Q: What does r2SCAN+rVV10 give for monoclinic C15H12ClN5O [P2_1, #4]?
A: The average Bader volume per C atom is 10.0 Å³, the average Bader volume per H atom is 6.1 Å³, the average Bader volume per O atom is 16.4 Å³, the average Bader volume per N atom is 13.2 Å³ and the average Bader volume per Cl atom is 29.9 Å³.